## Mg13Ag2 (space group P-1), Pb substituting for Ag, 1 in 6
PBEsol results
remark: doubtful: it relaxed to a cell whose proportions differ from the given one's by over 8%
substitutional energy: 0.58 eV

## Fe2NiPt (space group P4/mmm)
PBEsol results
DOS within ~0.4 eV of E$_{F}$: 0.832 states/eV per atom
spin polarization near the Fermi level: -23.01 %
highest spin magnetic moment among all atomic sites: 2.700 Bohr magnetons
spin-orbit-induced magnetic anisotropy energy (positive for an easy axis): 0.589 meV/atom
magneto-crystalline anisotropy energy (MAE) per volume (positive values favour an easy axis): 7.789 MJ/m³
orbital part of the moment on the most strongly magnetic element: 0.065 Bohr magnetons

## RhAuCuZn (space group F$\bar{4}$3m, cubic), (110) face, 8.5 Å slab
PBEsol results
E$_{surf}$: 1.63 J/m2

## Ba$_{3}$Sr$_{3}$Ge$_{2}$O$_{2}$ (space group R$\bar{3}$m, rhombohedral)
PBEsol results
enthalpy of formation: -1.37 eV atom⁻¹